DFT results

r²SCAN gives CdZnGe₂Bi₄ [I-4] (-4.5% (001) biaxial strain) a lowest zone-center optical phonon frequency (negative if imaginary) of 19.34 1/cm.
CAM-B3LYP gives LaGe₂NbO₈ [I-4] a lowest zone-center optical phonon frequency (negative if imaginary) of 93.21 1/cm.
SevenNet-0 (machine-learned potential) gives Fe₂Co₃Mn [P4mm] a lowest zone-center optical phonon frequency (negative if imaginary) of 110.0 1/cm.
SevenNet-l3i5 (machine-learned potential) predicts that HfTiNbC₃ [I4mm] has a lowest zone-center optical phonon frequency (negative if imaginary) of 139.9 1/cm.